rutile-phase TiO2, (110) film clamped to the lattice of RuO2, space group Cmm2, the ideal rutile cell's axes a ≤ b by DFT-LDA (remark: not checked against measurements) → lattice constant a 4.462 angstrom, lattice parameter b 4.462 angstrom, c 3.077 angstrom, formula unit volume V_fu 30.64 Å3, max. cell-angle deviation from 90° 0.8 deg
amorphous In-Ga-Zn-O (In:Ga:Zn = 2:1:2), In atom (bonded to 5 O; 2.64 Å from the defect) at interstitial H (charge +1; as a hydroxyl; nearest metals Zn at 2.5 Å, Zn at 2.5 Å, Zn at 2.5 Å, In at 2.6 Å and In at 2.7 Å) by LAK on r2SCAN geometries (remark: such values missed their lab check, which had only other elements; a learned potential made the glass; the structure isn't a minimum in HSE06) → ¹¹⁵In NMR quadrupolar coupling parameter C_Q 249 MHz
clean InP(110), reacted HCl (split into Cl (on In) and H (on P)), coverage 0.68 per nm² by r2SCAN on r2SCAN+rVV10 geometries (remark: other products may be lower) → adsorption-induced vacuum level shift ΔE_vac (relative to the surface without adsorbate) 0.29 eV
gas-phase silylation reaction MoOCl4 + Si2Cl6 → MoO(SiCl3)Cl3 + SiCl4 by PBE0-D3(BJ)//ωB97X-D3(BJ) (remark: not checked against measurements) → heat of reaction ΔH at 298 K -47.3 kJ/mol
amorphous HfO2 (6.7 F nm⁻²), ligand transfer F* + SOCl2 → Cl* + SOFCl, which hands Cl to a top Hf atom (originally bonded to 5 F and 1 O), 1.19 nm² cell by r2SCAN+rVV10 (remark: one patch of a glass that a learned potential made; the surface is metastable, as it has a lower form) → ΔZPE of activation from the adsorbed state -0.03 eV, zero-point vibrational energy correction to the TS energy, with separated reactants as the zero of energy 0.00 eV, zero-point correction to the adsorption energy before reaction 0.03 eV, difference in zero-point vibrational energy between the separated products and the separated reactants 0.01 eV
Ti(NEtMe)4 adsorbed on bare C54-TiSi2(001), coverage 0.64 per nm², intact by r2SCAN+rVV10 (remark: partly dissociated, with a bond stretched by over 18%; the thin slab distorts; the surface is metastable, as it has a lower form; at best metastable, as a reacted form is lower in r2SCAN+rVV10; a bond of the surface opens) → net atoms-in-molecules (Bader) charge on the adsorbate -0.33 e, Δφ upon adsorption -0.86 eV
3C polytype of SiC (F-43m) with boron substituting for 3.7% of the carbon at a dopant density of 1.8×10²¹ cm⁻³, periodic array of neutral dopants, at the undoped r2SCAN lattice, no spin-orbit coupling by LAK on r2SCAN geometries (remark: not checked against measurements; its carriers are neither clearly free nor bound) → magnetic moment per dopant atom 0.77 μ_B, local spin moment m_B 0.14 μ_B, magnetic moment on the atoms neighboring B 0.08 μ_B
the gas-phase reaction PtF5 → PtF4 + F by a collision-limit estimate on PBE0-D3(BJ) (remark: not checked against measurements; spin-orbit coupling is treated only roughly) → log10(k∞,max/s⁻¹) at 200 °C 2.8, log10(k∞,max/s⁻¹) at 300 °C 5.2, log10(k∞,max/s⁻¹) at 400 °C 6.9
F⁻-induced Si–C bond rupture in Si(OH)2F-CH2SiH3 (a molecular model of SiC or SiCO) in aqueous media, 3 further explicit waters, etchant at 1 mol/L, associative path by DLPNO-CCSD(T)/CBS//B3LYP-D4 plus ωB97M-V/SMD solvation (remark: this method missed its lab check; the change with temperature is unreliable) → log10 k (Eyring, per bond, k in s⁻¹, 80 °C, 1 M etchant) -10.2
zinc-blende boron monoarsenide, Sb_B center, charge +2, no free-carrier scattering by HSE06 (partly with r2SCAN force constants) + T-matrix and Boltzmann transport (remark: the same calculation in r2SCAN missed its lab check on dopants that give free carriers; from a small supercell, whose images affect the defect strongly) → defect concentration n_d that lowers κ_L by 10% at 300 K 4.5e+17 cm^-3, defect concentration n_d that lowers κ_L by 50% at 300 K 4.9e+18 cm^-3
gallium(III) nitride (GaN) (space group P63mc), Zr_Ga at the (10-10) IDB* inversion domain boundary, charge +1 by r²SCAN (remark: not checked against measurements) → ΔE_seg (site adjacent to the fault plane, nearest position, negative = segregation favored) -0.068 eV, minimum segregation energy among sites near the fault, negative if attractive -0.072 eV
interstitial O2 in a-In2O3, at a site beside a void where it rests at charge 0 as a triplet O2 molecule, with O bonded to no metal, and O bonded to no metal by HSE (remark: a learned potential made the glass; not checked against measurements, and a related check on crystals missed; one site in one model) → trap depth E_c − E_t (0/-) -0.44 eV